Computed values

According to PET-OMAD-S (machine-learned potential), Ca₆PtAg intermetallic (space group Amm2, No. 38) (ε_[010] = +1.5%, uniaxial) (remark: without LO-TO splitting) has a highest-frequency Γ mode without LO–TO splitting of 195 cm^-1.

According to r2SCAN, K2TiCl6 (space group P-3m1) has a ⟨ε_∞⟩ of 3.260, a long-wavelength index of refraction (isotropic average) of 1.806 and a birefringence Δn (n_e − n_o) of -0.020.